DFT results

Crystal	Space group	System	Functional	Remark	Result
Ti5Al2C3	R-3m	interstitial C	r²SCAN	-	binding energy of one added C atom -0.90 eV; volume that one added C atom takes up 3.0 Å³; change of the cell's net moment with one C atom added 0.00 μB
Ti₅Si	No. 155	carbon at an interstitial site	r²SCAN	-	binding energy of one added C atom 0.42 eV; volume that one added C atom takes up 6.9 Å³; change of the cell's net moment with one C atom added 0.00 μB
Zr₃YN₄	No. 221	carbon at an interstitial site	r²SCAN	with one N atom pushed out of its site	binding energy of one added C atom -3.08 eV; volume that one added C atom takes up 12.3 Å³
theta-Al₂Cu	No. 140	carbon at an interstitial site	r²SCAN	sensitive to the k-mesh	binding energy of one added C atom -1.19 eV
Zr₃MgN	No. 221	carbon at an interstitial site	r²SCAN	-	binding energy of one added C atom 1.21 eV; volume that one added C atom takes up 4.6 Å³; change of the cell's net moment with one C atom added 0.00 μB
Nb₃B₂	No. 127	carbon at an interstitial site	r²SCAN	-	binding energy of one added C atom -1.54 eV; volume that one added C atom takes up 8.3 Å³; change of the cell's net moment with one C atom added 0.00 μB
inverse spinel Ga₂MgO₄	No. 74	carbon at an interstitial site	r²SCAN	-	binding energy of one added C atom -5.86 eV; volume that one added C atom takes up 12.5 Å³; change of the cell's net moment with one C atom added 0.00 μB
ZnRh	No. 221	carbon at an interstitial site	MS2	-	binding energy of one added C atom -1.89 eV; volume that one added C atom takes up 9.7 Å³; change of the cell's net moment with one C atom added 0.00 μB